Calculated properties

ZrNbRuC (space group P-6m2), Ta(Nb), 1 in 8
functional: GGA-PBEsol
energy of substitution: -0.2 eV

BaO3 (space group Aea2)
functional: HSE06 hybrid DFT
enthalpy of formation: -1.4 eV per atom

Tl4ZrTe4 (space group C2/m), I(Te) (next to 4 Tl and 2 Zr), 1 in 12
functional: PET-MAD-S 1.6 (machine-learned potential)
energy of substitution: -0.3 eV

Mo4Ni3 (space group Cmmm), Fe substituting for Mo (15-fold site), 1 in 16
functional: PET-OMat-S (machine-learned potential)
energy of substitution: 0.5 eV

ordered In0.75Ga0.25As0.625Sb0.375 (space group Cm), Sn(Sb) (site 2 of 3), 1 in 6
functional: MS0
theoretical HOMO-LUMO energy gap ΔE_HL: 0.000 eV

Y6P5As (space group C2/m), (010) surface, 6.0 Å film
functional: r2SCAN+SOC
vacuum work function: 3.8 eV

CoNiZnGe (space group F-43m), (110)-oriented surface, 8.1 Å film
functional: r2SCAN meta-GGA
electronic density of states near the Fermi level (within about 0.2 eV): 0.413 states/eV per atom
spin polarisation in the vicinity of the Fermi level: 4.75 %
largest single-site spin moment (m_max): 1.536 Bohr magnetons

HgZn2S3 (space group R3m), (11-20)-oriented surface, 3.9 Å film
functional: r2SCAN+SOC
remark: doubtful: it includes the strain energy of another functional's geometry
specific surface energy: 0.3 J m⁻²

Cs2NaVI6 (space group P-3m1), Na(i)^0, 30-atom cell
functional: r2SCAN+D3(BJ)-ATM
spin polarisation in the vicinity of the Fermi level: 99.61 %
total magnetization of the cell: 7 Bohr magnetons
largest single-site spin moment (m_max): 2.406 Bohr magnetons

Y3ScO6 (space group R-3)
functional: GGA-PBEsol
theoretical bandgap: 4.6 eV

CaCo5Zn7 (space group C2), neutral Zn vacancy (next to 1 Ca, 6 Co and 7 Zn), 26-atom cell
functional: HSE06 hybrid DFT
electronic density of states near the Fermi level (within about 0.4 eV): 0.245 states/eV per atom
spin polarisation in the vicinity of the Fermi level: 16.90 %
total magnetization of the cell: 16.12 Bohr magnetons
largest single-site spin moment (m_max): 1.988 Bohr magnetons

MgZrCo2 (space group Fm-3m)
functional: DFT-LDA
remark: doubtful: it includes the strain energy of another functional's geometry
enthalpy of formation: -0.1 eV per atom

CsAuSe3 (space group C2/c), (100) surface, 9.1 Å film
functional: r2SCAN meta-GGA
specific surface energy: 0.2 J m⁻²

La2Rh4AlGe3 (space group P-4m2), v(Rh)^0 (site 3 of 3), 30-atom cell
functional: HSE06 hybrid DFT
electronic density of states near the Fermi level (within about 0.4 eV): 0.455 states/eV per atom

ordered In0.5Ga1.5NAs (space group Pm), As(N)^0 (next to 3 Ga and 1 In), 32-atom cell, from the pure elements
functional: r2SCAN+SOC
remark: doubtful: it includes the strain energy of another functional's geometry
defect formation enthalpy ΔH_f: -1.0 eV

Sr2ZrTiO6 (space group C2/m), neutral Zr vacancy, 40-atom cell
functional: OFR2
remark: doubtful: the moment doesn't fit the electron count, so bands are partly filled on this k-mesh
total magnetization of the cell: 3.811 Bohr magnetons
largest single-site spin moment (m_max): 0.586 Bohr magnetons